Calculated properties

Calculations on an In atom (bonded to 4 O at 2.06 to 2.15 Å) in amorphous ternary oxide containing indium and zinc in a mole ratio of 2 to 1 (pristine, quenched model 4) with HSE06 on r2SCAN geometries (remark: such values missed their lab check, which had only other elements; a learned potential made the glass) yield a quadrupole coupling C_Q of ¹¹⁵In of 204 MHz.
Calculations on an In atom (bonded to 5 O; 3.53 Å from the defect) at an O vacancy (charge +2; the missing O was bonded to 4 In; nearest metals In at 2.4 Å, In at 2.4 Å, In at 2.6 Å, In at 2.7 Å and Ga at 3.3 Å) in amorphous In-Ga-Zn oxide (In:Ga:Zn = 3:2:1) with r2SCAN (remark: such values missed their lab check, which had only other elements; a learned potential made the glass; includes a lasting rearrangement of the glass) yield a quadrupole coupling C_Q of ¹¹⁵In of -152 MHz and a field-gradient asymmetry η of 0.52.